Computed values

Calculations on gaseous [V(SH)4]2 with ωB97M-V//PBE0-D3(BJ) (remark: a ground state's spin is unsure) yield an energy of the broken-symmetry singlet relative to the triplet of 0.5 kJ/mol. With ωB97M-V with measured sublimation enthalpies, we obtain for the reaction Ir(MeCp)(chd)(g) + 12 (CH3)2NNH2(g) → Ir(s) + 12 CH3NCH2(g) + 12 HCN(g) + 39/2 H2(g) (chd: 1,3-cyclohexadiene) (remark: this method missed its lab check) a ΔHr at 298 K of 16.25 eV. With r2SCAN-D4//PBE0-D3(BJ), we obtain for the gas-phase reaction SnH3(NMe2) → SnH3 + NMe2 (remark: not checked against measurements) a bond dissociation enthalpy at 298 K of 222.8 kJ/mol. Calculations on the third transition state in the aqueous cleavage of the Ge-O bond of GeCl3-OGeH3 (a cluster model of GeO2) by HF with H3O⁺ (3 further explicit waters, etchant at 1 mol/L, its parts already together, associative path; at this point: Ge-O forms and H transfer) with B3LYP-D4/C-PCM yield a r(Ge–O_leaving) of 1.904 Å, an abs(ν_imag) of 353 cm-1, a forming Ge–O bond distance of 2.972 Å and an entering group–reaction centre–leaving group angle of 73 degrees. With r2SCAN+rVV10, we obtain for a 5-atom Bi cluster on bare cubic TaN(100), distorted (unreacted with the surface) (remark: this method missed its lab check; a larger cell may hold a lower, longer shape; the slab's magnetism may be an artefact; a soft, vacancy-free slab, unlike the real crystal) an energy of the heaped or upright form less the flat-lying form of 0.71 eV. With HSE06 ΔSCF on r2SCAN geometries, we obtain for an O atom (neighbours Ga at 1.83 Å (which has 4 O), Ga at 1.85 Å (4 O), Zn at 1.96 Å (4 O)) in non-crystalline In–Ga–Zn oxide with [In]:[Ga]:[Zn] = 1:3:2 (defect-free quenched configuration #7) (remark: not checked against measurements; a learned potential made the glass) a core-electron binding energy shift ΔCEBE of O 1s from the O mean in the defect-free film of 0.60 eV. Calculations on the gas-phase dissociative ionization e⁻ + SnMe2F → SnMeF⁺ + CH3 + 2 e⁻ with B2GP-PLYP-D3(BJ)//ωB97X-D3(BJ) (remark: not checked against measurements) yield a thermochemical threshold at 0 K of 9.86 eV. With scalar-relativistic PBE0, we obtain for the isolated neutral Ni–Sr diatomic system (head-on impact, CM-frame energies, lowest electronic state obtained) (remark: not checked against measurements) a turning-point distance for a collision energy of 1 eV of 1.780 Å, a turning-point distance for a collision energy of 3 eV of 1.650 Å, a turning-point distance for a collision energy of 10 eV of 1.458 Å, a turning-point distance for a collision energy of 30 eV of 1.252 Å, a turning-point distance for a collision energy of 100 eV of 1.008 Å and a turning-point distance for a collision energy of 300 eV of 0.800 Å. Calculations on the isolated neutral Ne–Rh diatomic system (head-on impact, CM-frame energies, lowest electronic state obtained) with scalar-relativistic MP2 (remark: not checked against measurements; less sure, as one determinant describes the pair poorly) yield a turning-point distance for a collision energy of 1 eV of 1.935 Å, a turning-point distance for a collision energy of 3 eV of 1.688 Å and a turning-point distance for a collision energy of 100 eV of 0.923 Å. With r2SCAN+rVV10, we obtain for a substrate-free HfO2 film 8 cation layers thick, cut parallel to the (100) plane of the tetragonal P42/nmc crystal (orientation given for a 3.6 × 3.6 × 5.2 Å bulk cell, each surface carrying 1 adsorbed HCl per 37 Å²) (remark: not checked against measurements) an interlayer relaxation between cation layers 1 and 2 relative to the bulk (numbered from the surface, averaged over both faces) of -18.8 %, an interlayer relaxation between cation layers 2 and 3 relative to the bulk (numbered from the surface, averaged over both faces) of 13.7 %, an interlayer relaxation between cation layers 3 and 4 relative to the bulk (numbered from the surface, averaged over both faces) of -8.0 % and an interlayer relaxation between cation layers 4 and 5 relative to the bulk (numbered from the surface, averaged over both faces) of 7.6 %. Calculations on substitutional Sn–Se vacancy complex, with Sn at the W site, in freestanding monolayer 2H-WSe2 with rev-vdW-DF2 (remark: such values missed their lab check) yield an ε(0/+) − Ev of 0.01 eV, a donor ionization energy (0/+) of 1.59 eV, a vacuum-referenced (+1/0) charge transition level of -5.30 eV, an acceptor ionization energy (−/0) of 0.81 eV, an Ec − ε(−/0) of 0.79 eV and a vacuum-referenced (0/-1) charge transition level of -4.51 eV. Calculations on the reaction HfCp2Me2 → Hf(C5H5)2Me* + Me* (HfCp2Me2 = bis(cyclopentadienyl)dimethylhafnium) at a full inhibitor layer of ethanol (bound by EtOH → C2H5O* + ½ H2; 6.7 per nm²) on bare tungsten(110) (simulation cell cross-section 1.48 nm²) with r2SCAN+rVV10 (remark: its electronic state is in doubt; the inhibitors move aside, over an unknown barrier) yield a length of the reacting Hf–C bond in the transition-state structure of 3.53 Å and a length of the reacting C–W bond in the transition-state structure of 3.28 Å. Calculations on Hg on Ga's site in β-Ga2O3 in C2/m (on the Ga site with 6 O neighbours at a mean 2.00 Å, net spin 1 μB at charge 0 and 0 μB at charge -1) with DD-r2SCAN (remark: the host also self-traps holes; such values missed their lab check) yield a vertical photoluminescence energy for hole capture at charge -1 of 1.22 eV and a vertical photoionisation energy for hole release from charge state 0 of 3.33 eV. Calculations on the reaction SiH2F2* → SiH2F* + F* on Si-terminated tetragonal MoSi2(112) with optB88-vdW//rev-vdW-DF2 (remark: the same calculation in rev-vdW-DF2 missed its lab check) yield an activation energy (Ea) relative to the adsorbed reactant state of 0.81 eV and a transition-state energy relative to the gas-phase reactant of 0.51 eV. Calculations on Pd grown pseudomorphically on V(110) with GGA-PBEsol (remark: the same calculation in r2SCAN+rVV10 missed its lab check on wetting) yield a formation energy per atom of monolayer 1 relative to the unstrained bulk metal (negative = wetting) of -0.86 eV, a differential formation energy per atom of monolayer 2 (reference: unstrained bulk metal) of 0.18 eV, a differential formation energy per atom of monolayer 3 (reference: unstrained bulk metal) of 0.17 eV, a surface energy change Δγ at 1 ML, with the film metal referenced to its bulk of -2.21 J m⁻², a −E_ads per atom for the first monolayer, relative to free atoms (positive = bound) of 5.30 eV and a first-monolayer subsurface energy relative to the surface overlayer, per atom (negative if burial is favoured) of 0.85 eV. With r²SCAN, we obtain for an In atom (bonded to 6 O; 3.66 Å from the defect) at an O vacancy holding one H (charge -1; as H on metal; the missing O was bonded to 3 In; nearest metals In at 1.4 Å, In at 1.9 Å, In at 2.3 Å, In at 3.1 Å and In at 3.8 Å) in amorphous In2O3 (remark: not checked against measurements; a learned potential made the glass; metals trap two of the electrons, and in HSE06 such forms are almost never as stable as charge +1; without the cell's charged background, about 0.2 eV higher per unit of positive charge; with the core hole its sign may differ) an initial-state indium 1s core-electron binding energy minus its mean value in the film without defects of 0.04 eV and an initial-state In 1s core-level binding energy shift relative to the same atom in the defect-free structure of 0.00 eV. Calculations on the reaction BH2* → BH* + H* (decomposition of an adsorbed fragment; the group's H moves to a surface Si atom that is two bonds from its site) at two neighbouring top atoms (Si-BH2 and bare Si) on 4H-SiC(0001) with H on all other sites (periodic surface cell, 0.98 nm²) with r2SCAN+rVV10 (remark: this method missed its lab check on barriers) yield a forward reaction barrier, Ea,fwd of 0.61 eV and a reverse activation barrier Ea(rev) of 0.17 eV. With PBEsol ΔSCF on r2SCAN+rVV10 geometries, we obtain for a Hf atom (in Cl3Hf; bonded to 3 Cl, and to 2 O of the surface) of the adsorbed product of the step O-H* + HfCl4 → O-HfCl3* + HCl on Si(100)-(2×1), with one OH and one H on each dimer, and every OH on the same side of the row (coverage 0.85 per nm²) (remark: its lab check passed, but had no case like this; its calibration, in a metal, may not carry over; the product may have lower forms; less sure, as electrons probably drifted into a level that the hole pulls down; less sure for a transition metal in a compound) a Hf 4f7/2 BE (vs. E_vac of the adsorbate-free surface, one-point calibration to experiment) of 21.20 eV. Calculations on a Zn atom (bonded to 4 O; 3.30 Å from the defect) at an O vacancy holding one H (charge -1; as H on metal; the missing O was bonded to 4 Zn; nearest metals Zn at 1.1 Å, Zn at 1.6 Å, Zn at 2.2 Å, Zn at 3.2 Å and Zn at 3.3 Å) in non-crystalline In–Ga–Zn oxide with [In]:[Ga]:[Zn] = 1:1:4 with r²SCAN (remark: such values missed their lab check; a learned potential made the glass; metals trap two of the electrons, and in HSE06 such forms are almost never as stable as charge +1; includes a lasting rearrangement of the glass) yield a ⁶⁷Zn quadrupole coupling C_Q (eQV_zz/h) of -12.2 MHz and an EFG asymmetry parameter η of 0.10. With ωB97M-V/SMD//B3LYP-D4, we obtain for the second intermediate along the pathway by which HF breaks the Ga–P bond of Ga(OH)2(H2O)-PH2 (a cluster representing GaP) in water (1 further explicit water, etchant at 1 mol/L, a path on which the metal first binds the new group; at this point: with the bond whole and a new group other than water on the metal) a Ga(central)–P(leaving) Wiberg index of 0.64, a partial charge on the central Ga from IAO population analysis of 1.27 e, a net atomic charge of the leaving P from IAO population analysis of 0.29 e and a Wiberg bond index (WBI) for the new Ga-F bond of 0.58. With ωB97X-D3(BJ), we obtain for gaseous Mo(EtCp)(NO)⁺ (doublet, cation of: (ethylcyclopentadienyl)(nitrosyl)molybdenum) a vibrational zero-point energy of 4.104 eV. Calculations on a C atom (in C4H12NSi; bonded to 3 H and C; one of 3 alike) of the adsorbed product of the step N-H* + SiH2(NHtBu)2 → N-SiH2(NHtBu)* + tBuNH2 on β-Si3N4(0001) with 6.0 NH2 and 6.0 NH per nm² (coverage 0.67 per nm²) with PBEsol ΔSCF on r2SCAN+rVV10 geometries (remark: its lab check passed, but had no case like this; the product may have lower forms) yield a C 1s BE (vs. E_vac of the adsorbate-free surface, one-point calibration to experiment) of 289.31 eV. Calculations on defect complex V_O + 2 H near the heterointerface of an amorphous Al2O3 film on amorphous InGaZn4O7 (d_int = 1.0 Å (in a-InGaZn4O7, from interface #1)) with r²SCAN (remark: one site in one model; a lower structure may be missing; not checked against measurements) yield a total detachment energy of 2 H to free atoms at unchanged charge state +2 of 5.32 eV. With r2SCAN+rVV10, we obtain for the reaction O-H* + AlMe2Cl → O-AlMeCl* + CH4 (first ligand exchange) on a-Ta2O5 with 4.7 OH/nm² (periodic surface cell, 1.27 nm²) (remark: this method missed its lab check on barriers; one patch of a glass that a learned potential made; other bonds change too) a barrier height referenced to the adsorbed state of 0.64 eV.